We ran rev-vdW-DF2 on an antiparallel bilayer of SnS2 on GaSe midway between AbbA BaC and AbbA CbA stacking (sites lettered from the bottom, anions in capitals, strained to a common lattice) (remark: not checked against measurements) and found that its electrostatic potential step (vacuum above minus below) is -123.8 mV.
We ran optB86b-vdW on an antiparallel bilayer of HfS2 on H-MoTe2 in AbA CbA stacking (sites labeled bottom to top, uppercase for anions and lowercase for cations, strained to the same lattice parameter) (remark: not checked against measurements; rough, as the gap is nearly or fully closed) and found that its electrostatic potential step (vacuum above minus below) is -324.4 mV, its interlayer shear mode of rigid layers is 15.9 cm-1 and its interlayer breathing mode of rigid layers is 28.7 cm-1.
When a bilayer of α-In2Se3 (fourfold side down) in AbBcA BaAcB stacking (sites lettered from the bottom, anions in capitals) is calculated with rev-vdW-DF2 in Quantum ESPRESSO on VASP's geometries (remark: not checked against measurements; rough, as the gap is nearly or fully closed; a layer's own planes slip at some shifts, so it may keep its form only by symmetry), the electrostatic potential step (vacuum above minus below) is -1890.3 mV.
When an antiparallel bilayer of MoSe2 on WSe2 in AbA AcA stacking (sites labeled bottom to top, uppercase for anions and lowercase for cations, strained to the same lattice parameter) is calculated with optB86b-vdW (remark: not checked against measurements), the electrostatic potential step (vacuum above minus below) is -19.7 mV.
We ran HSE06-D3(BJ) on r²SCAN+rVV10 geometries on a 3-layer MoS2 slab with the stacking sequence AbA-CaC-AbA (sites labeled bottom to top, uppercase for anions and lowercase for cations) (remark: not checked against measurements) and found that its electrostatic potential step (vacuum above minus below) is 0.0 mV and its out-of-plane 2D polarization (positive upward) is 0.000 pC/m.
When two-layer ZrSe2 with antiparallel alignment and atomic planes ordered AbC AcB from bottom to top (sites labeled bottom to top, uppercase for anions and lowercase for cations) is calculated with HSE06-D3(BJ) on r²SCAN+rVV10 geometries (remark: not checked against measurements), the electrostatic potential step (vacuum above minus below) is 55.4 mV.
We ran optB86b-vdW on a parallel bilayer of SnS2 on H-MoTe2 midway between AbA BcA and AbA CaB stacking (sites labeled bottom to top, uppercase for anions and lowercase for cations, strained to the same lattice parameter) (remark: not checked against measurements; rough, as the gap is nearly or fully closed) and found that its electrostatic potential step (vacuum above minus below) is -195.5 mV.
We ran optB86b-vdW on a bilayer of WSSe (Se-W-S from the bottom) on MoSSe (S-Mo-Se from the bottom) in AbA AbA stacking (sites labeled bottom to top, uppercase for anions and lowercase for cations, strained to the same lattice parameter) (remark: not checked against measurements) and found that its electrostatic potential step (vacuum above minus below) is 40.1 mV.
When a 0°-aligned PtSe2-on-HfSe2 heterobilayer in the AbC AbC registry (sites labeled bottom to top, uppercase for anions and lowercase for cations, strained to the same lattice parameter) is calculated with optB86b-vdW (remark: not checked against measurements), the electrostatic potential step (vacuum above minus below) is -71.9 mV, the interlayer shear mode of rigid layers is 17.5 cm-1 and the interlayer breathing mode of rigid layers is 26.7 cm-1.
When a parallel bilayer of BN in Ab Bc stacking (under a vertical pressure of 1 GPa, sites lettered from the bottom, anions in capitals) is calculated with optB86b-vdW (remark: not checked against measurements), the electrostatic potential step (vacuum above minus below) is 170.7 mV, the interlayer shear mode of rigid layers is 40.5 cm-1, the interlayer breathing mode of rigid layers is 102.3 cm-1 and the mean electrostatic potential at the upper layer's atoms minus the lower's is 165.6 mV.
When a parallel bilayer of CdI2-type ZnCl2 on H-MoTe2 in AbA BcA stacking (sites labeled bottom to top, uppercase for anions and lowercase for cations, strained to the same lattice parameter) is calculated with rev-vdW-DF2 (remark: not checked against measurements), the electrostatic potential step (vacuum above minus below) is 109.8 mV, the interlayer shear mode of rigid layers is 15.9 cm-1 and the interlayer breathing mode of rigid layers is 30.9 cm-1.
We ran rev-vdW-DF2 on a bilayer of GaSe-type In2SSe (S-In-In-Se from the bottom) on InSe midway between AbbA BccB and AbbA CaaC stacking (sites labeled bottom to top, uppercase for anions and lowercase for cations, strained to the same lattice parameter) (remark: not checked against measurements) and found that its electrostatic potential step (vacuum above minus below) is 174.0 mV.
When monolayer WSe2 capped with one layer of H-WSTe (inner Te, central W, outer S) in the AbA CbC arrangement (sites labeled bottom to top, uppercase for anions and lowercase for cations, strained to the same lattice parameter) is calculated with HSE06-D3(BJ) on r²SCAN+rVV10 geometries (remark: not checked against measurements), the electrostatic potential step (vacuum above minus below) is -1428.1 mV.
We ran HSE06-D3(BJ) on r²SCAN+rVV10 geometries on an antiparallel bilayer of SnS2 in AbC AcB stacking (sites lettered from the bottom, anions in capitals) (remark: not checked against measurements) and found that its electrostatic potential step (vacuum above minus below) is 5.6 mV.
When a bilayer of MoSSe (S-Mo-Se from the bottom) in AbA AbA stacking (sites lettered from the bottom, anions in capitals) is calculated with rev-vdW-DF2 (remark: not checked against measurements), the electrostatic potential step (vacuum above minus below) is 1420.2 mV.
When a parallel bilayer of GaSe-type AlS on H-MoTe2 midway between AbA BccB and AbA CaaC stacking (sites labeled bottom to top, uppercase for anions and lowercase for cations, strained to the same lattice parameter) is calculated with rev-vdW-DF2 (remark: not checked against measurements), the electrostatic potential step (vacuum above minus below) is 50.8 mV.
We ran rev-vdW-DF2 in Quantum ESPRESSO on VASP's geometries on a bilayer of MoSSe (Se-Mo-S from the bottom) on MoSe2 in AbA BaB stacking (sites lettered from the bottom, anions in capitals, strained to a common lattice) (remark: not checked against measurements; a Janus layer's step is sensitive to this code's pseudopotentials) and found that its electrostatic potential step (vacuum above minus below) is -672.0 mV.
We ran rev-vdW-DF2 on a parallel bilayer of boron phosphide on MoS2 in AbA Ca stacking (sites labeled bottom to top, uppercase for anions and lowercase for cations, strained to the same lattice parameter) (remark: not checked against measurements) and found that its electrostatic potential step (vacuum above minus below) is 230.9 mV and its interlayer breathing mode of rigid layers is 53.8 cm-1.
When an antiparallel bilayer of Bi2Se3 on InSe midway between AbbA BaCbA and AbbA CbAcB stacking (sites lettered from the bottom, anions in capitals, strained to a common lattice) is calculated with HSE06-D3(BJ) on r²SCAN+rVV10 geometries (remark: not checked against measurements; rough at this method's coarser settings), the electrostatic potential step (vacuum above minus below) is 4.3 mV.
When a 4-layer MoSe2 nanosheet with mixed stacking (AbA BcB CbC BaB) (sites labeled bottom to top, uppercase for anions and lowercase for cations) is calculated with HSE06-D3(BJ) on r²SCAN+rVV10 geometries (remark: not checked against measurements), the electrostatic potential step (vacuum above minus below) is -94.1 mV and the out-of-plane 2D polarization (positive upward) is -0.833 pC/m.
When a 180°-twisted heterobilayer of PtSe2 atop ZrS2 with the stacking sequence AbC BaC (sites labeled bottom to top, uppercase for anions and lowercase for cations, strained to the same lattice parameter) is calculated with HSE06-D3(BJ) on r²SCAN+rVV10 geometries (remark: not checked against measurements), the electrostatic potential step (vacuum above minus below) is -101.0 mV.
When a bilayer of α-In2Se3-type Ga2Se3 (fourfold side down) midway between AbBcA BcCaB and AbBcA CaAbC stacking (sites labeled bottom to top, uppercase for anions and lowercase for cations) is calculated with HSE06-D3(BJ) on r²SCAN+rVV10 geometries (remark: not checked against measurements), the electrostatic potential step (vacuum above minus below) is -2611.0 mV.
When an antiparallel bilayer of SnS2 on GaS in AbbA BaC stacking (sites lettered from the bottom, anions in capitals, strained to a common lattice) is calculated with rev-vdW-DF2 (remark: not checked against measurements), the electrostatic potential step (vacuum above minus below) is -60.4 mV, the interlayer shear mode of rigid layers is 16.8 cm-1 and the interlayer breathing mode of rigid layers is 32.0 cm-1.
We ran HSE06-D3(BJ) on r²SCAN+rVV10 geometries on two-layer SnSe2 with antiparallel alignment and atomic planes ordered AbC AcB from bottom to top (+2% in-plane biaxial strain, sites labeled bottom to top, uppercase for anions and lowercase for cations) (remark: not checked against measurements) and found that its electrostatic potential step (vacuum above minus below) is 21.2 mV.